With PET-OMAD-S (machine-learned potential), we obtain for Cs2TlScCl6 in P4/mmm, no. 123 a V/N of 32.2 Å³/atom. Calculations on ordered SrCd1.5Zn0.5Ga2 in P-4m2, no. 115 with HSE06 yield a V/N of 23.4 Å³/atom. Calculations on AgHg2ScSe2S2 in P1, no. 1 with PBEsol yield a computed energy gap of 0.91 eV. With HSE06, we obtain for NaLa2TlS4 in P2/m, no. 10 a computed Eg (direct) of 2.767 eV and a hole effective mass (harmonic mean over directions) of 0.377 m₀. With r2SCAN+SOC, we obtain for Sc2Rh4Ag2B in I4/mmm, no. 139 (fixed Sc2Rh4Cu2B cell) a density of states within about 0.2 eV of the Fermi energy of 0.265 states/eV per atom. Calculations on Cd5Hg2Te7 in R3m, no. 160 (+1.5% (0001) biaxial strain) with PBEsol (remark: doubtful: the gap is so narrow that the bands may be crossed or inverted) yield a computed energy gap of 0.04 eV. With r2SCAN, we obtain for In5AlP5Sb in Pmm2 (+1% uniaxial strain along [100]) a maximum distance from Al to its first-shell neighbors of 2.437 Å and a mean ε_trans of -0.274 %. With rev-vdW-DF2, we obtain for ordered W0.25Mo0.75Se2 in P-6m2, no. 187 (-2% (0001) biaxial strain) a CBM effective mass of 0.49 m₀. With r2SCAN0, we obtain for elemental sulfur in P3221, no. 154 (at p = 1 GPa) a computed energy gap of 4.05 eV. Measurements on S (Fddd) at ambient pressure find a band gap of 2.65 eV (direct). With r2SCAN, we obtain for CuNbS3 in R-3 (remark: doubtful: two programs disagree under PBEsol) a refractive index at 589 nm of 2.819. With r2SCAN+D3(BJ), we obtain for C8H8BrNO2 in P21, no. 4 (+6.75% [100]/[010] shear strain) a computed Eg (direct) of 2.821 eV. With AM05, we obtain for Cu2PbSeS2 in Cc, no. 9 (fixed Cu2GeSeS2 cell) a computed energy gap of 0.00 eV. Calculations on Cd5MgSe4Te2 in P3m1, no. 156 with PET-OMat-S+D3(BJ) (machine-learned potential) yield a V/N of 30.1 Å³/atom. Calculations on Ge3Sc2Se2Te4 in R3m, no. 160 with HSE06 yield a computed energy gap of 0.00 eV. Calculations on Zr3CrAl2C2 in P3m1, no. 156 with r2SCAN yield a magnetic moment of 0.00 μB/atom. Calculations on Ta2WVS8 in Imm2 (at 1 GPa) with r2SCAN+D3(BJ) yield a maximum distance from W to its first-shell neighbors of 2.409 Å and a volume change of -2.008 %. Calculations on SbAl4BAs6 in P3m1, no. 156 with AM05 (remark: doubtful: it includes the strain energy of another functional's geometry) yield an E_form of -0.05 eV/atom. Calculations on α-TeVO4 in P21/c, no. 14 with r2SCAN yield a largest on-site spin moment of 1.035 μB. Calculations on ordered Pd5Se0.5S3.5 in P1, no. 1 with SevenNet-0 (machine-learned potential) yield a V/N of 17.5 Å³/atom. Calculations on Co4InNi in P-6m2 with r2SCAN+rVV10 yield a lowest zone-centre optic mode frequency (negative when imaginary) of 68.77 cm^-1. Calculations on In3B2As5 in Imm2, no. 44 (+1.5% (100) biaxial strain) with r2SCAN yield an energy difference ΔE with respect to the unstrained lattice of 5.334 meV atom⁻¹ and a mean biaxial stress (tension positive) of 2.628 GPa. Calculations on InB3N2P2 in Pmm2 with r2SCAN+rVV10 yield a maximum distance from N to its first-shell neighbors of 1.682 Å. With MEAM (force field), we obtain for Mn3Fe4 in I4/mmm, no. 139 a VRH shear modulus G of 68.82 GPa, a Young's modulus (Voigt–Reuss–Hill average) of 179.2 GPa, a C11 of 202.8 GPa, a C12 of 127.3 GPa, a C13 of 120.6 GPa and a C33 of 214.1 GPa. Calculations on ScTiMn2 in P4/mmm with PBEsol yield an E_form of -0.07 eV/atom.